DFT results

crystal & space group & theory & computed band gap [eV] \\
\hline
AsCa$_{2}$NZn & P2$_{1}$/m, #11 & r2SCAN+rVV10 & 0.99 \\
NW$_{2}$ & P6$_{3}$/mmc, #194 & rev-vdW-DF2 & 0.00 \\
AgCKO$_{3}$ & Ibca, #73 & HSE06 & 3.81 \\
ZnAl2 & P-3m1 & r2SCAN+D4 & 0.00 \\
RhSb$_{2}$ & P2$_{1}$/c, #14 & HSE06 & 0.12 \\
Ba$_{2}$InLi$_{2}$ & P4/mbm, #127 & r2SCAN & 0.00 \\
Ga$_{2}$O$_{6}$Zn$_{3}$ & R3m, #160 & HSE06 & 2.81 \\
CSY$_{2}$ & R$\bar{3}$m, #166 & HSE06 & 0.39 \\
As$_{4}$BeGe$_{2}$Hg & I$\bar{4}$, #82 & r2SCANh & 0.95 \\
MgZn7O8 & P3m1 & r2SCAN+rVV10 & 1.50 \\
KLuO$_{2}$ & R$\bar{3}$m, #166 & G0W0 with spin-orbit coupling & 5.92 \\
AsCaP$_{2}$ & P$\bar{1}$, #2 & HSE06 & 0.44 \\